Task: estimate the G0W0@ωB97X-D3(BJ)//ωB97X-D3(BJ) result for gaseous Co(CO)2(NO)(thf) (name: dicarbonyl(nitrosyl)(tetrahydrofuran)cobalt) (remark: not checked against measurements; spin-contaminated).
Answer: IE of occupied level 37, numbered from the top with degenerate levels merged 33.8 eV and IE of occupied level 38, numbered from the top with degenerate levels merged 34.8 eV